compound  space group  system  functional  result  experiment
bismuth nickel sulfide Bi3Ni6S5  Cm, No. 8  -  r2SCAN+rVV10  ΔE_f -0.32 eV per atom  -
KNbO6PbTc  P4mm, No. 99  -  r2SCAN+rVV10  largest local moment 1.48 Bohr magnetons; saturation magnetic polarisation J_s 0.00 T; E(lowest non-FM order) − E(FM) -356 meV per magnetic atom  -
PdRuF8  Imm2  -  DFT-PBE  largest local moment 1.36 Bohr magnetons; saturation magnetic polarisation J_s 0.16 T; E(lowest non-FM order) − E(FM) 2 meV per magnetic atom  -
zircon-type EuO4V  -  -  r2SCAN+rVV10  cell volume per atom 13.8 Å³/atom  -
cesium rubidium bismuth chloride Cs2RbBiCl6  P21/c, No. 14  -  r2SCAN+rVV10  net magnetization 0.00 μB per atom  -
O3Sb2  Pccn, No. 56  -  DFT-HSE06  calculated minimum direct band gap 2.91 eV  optical gap = 3.3 eV (orthorhombic)
Li2PdSb2  P21/c  -  DFT-r2SCAN  cell volume per atom 21.7 Å³/atom  -
Cl3CrK4Se2  R-3m, No. 166  compare: mixture  RPBE against the same mixture  RPBE formation energy with respect to the mixture of competing phases 60 meV/atom  -